Zn/Si co-substituted Al0.75Sc0.25N in the layered hexagonal phase, kept flat, with cation-site fractions of 4.17% and 4.17%, respectively (relaxed lattice parameters and positions (zero stress), one Al32Sc12Si2Zn2N48 SQS, no configurational averaging) was studied in r2SCAN meta-GGA (remark: not checked against measurements), where its cell parameter a equals 3.395 Å and its c equals 4.266 Å. Zn/Ti co-substituted GaN in the layered hexagonal phase, kept flat, with cation-site fractions of 16.7% and 16.7%, respectively (Ga32Zn8Ti8N48 SQS supercell, one configuration, coherent with wurtzite (0001) at +2% biaxial strain) was studied in DFT-LDA (remark: not checked against measurements), where its cell parameter a equals 3.244 Å and its c equals 4.715 Å. Dy-substituted GaN in the rocksalt structure (Dy cation-site fraction 4.17%) (relaxed lattice parameters and positions (zero stress), one Ga46Dy2N48 SQS, no configurational averaging) was studied in r2SCAN+rVV10 (remark: not checked against measurements), where its cell parameter a equals 4.248 Å. rutile TiO2 with 2 Zn for Ti and 4 Sb for Ti in 12 formula units (lowest arrangement found, stress-free, space group Cmmm, the ideal rutile cell's axes a ≤ b) was studied in DFT-LDA (remark: not checked against measurements), where its lattice parameter along the a axis equals 4.600 Å, its b lattice parameter equals 4.600 Å, its lattice constant c equals 3.016 Å and its volume per formula unit equals 31.90 Å3. Within r2SCAN meta-GGA, Zn/Ge co-substituted GaN in the layered hexagonal phase, kept flat, with cation-site fractions of 16.7% and 16.7%, respectively (relaxed lattice parameters and positions (zero stress), one Ga32Zn8Ge8N48 SQS, no configurational averaging) (remark: not checked against measurements) is found to have a cell parameter a of 3.307 Å and a c of 4.741 Å. Within r2SCAN meta-GGA, Zn/W co-substituted AlN in the layered hexagonal phase, kept flat, with cation-site fractions of 12.5% and 4.17%, respectively (relaxed lattice parameters and positions (zero stress), one Al40Zn6W2N48 SQS, no configurational averaging) (remark: not checked against measurements) is found to have a cell parameter a of 3.316 Å and a c of 4.251 Å. Within r2SCAN+rVV10, w-ZnS:Ca with Ca at 41.7% of cation sites (relaxed lattice parameters and positions (zero stress), one Zn28Ca20S48 SQS, no configurational averaging) (remark: not checked against measurements) is found to have a cell parameter a of 4.163 Å and a c of 6.121 Å. Zn/Sn co-doped zinc-blende AlN (25% Zn and 25% Sn, as fractions of cation sites) (relaxed lattice parameters and positions (zero stress), one Al24Zn12Sn12N48 SQS, no configurational averaging) was studied in r2SCAN+rVV10 (remark: not checked against measurements), where its cell parameter a equals 4.556 Å.